amorphous InGaZnO4 (cooled at 3 K/ps), random atom, defect-free / HSE06 ΔSCF on r2SCAN geometries (remark: not checked against measurements; a learned potential made the glass) / core-level In 3d binding-energy shift (relative to its element's mean in the defect-free film, mean over 14 sites): -0.09 eV / core-level In 3d binding-energy shift (relative to its element's mean in the defect-free film, lowest of 14 sites): -0.63 eV / core-level In 3d binding-energy shift (relative to its element's mean in the defect-free film, highest of 14 sites): 0.39 eV / scatter (1σ) of the core-level In 3d binding-energy shift (over 14 sites): 0.28 eV / core-level In 3d binding-energy shift (relative to its element's mean in the defect-free film, mean over the 7 sites where it's bonded to 5 O): 0.03 eV / core-level In 3d binding-energy shift (relative to its element's mean in the defect-free film, mean over the 7 sites where it's bonded to 6 O): -0.21 eV